Computed values

## Cu$_{6}$ZnSn [Pmm2]
r2SCAN meta-GGA results
atomic volume: 12.9 A^3/atom

## YPd$_{3}$Bi$_{3}$ [P6$_{3}$/mmc]
r2SCAN+rVV10 results
atomic volume: 22.5 A^3/atom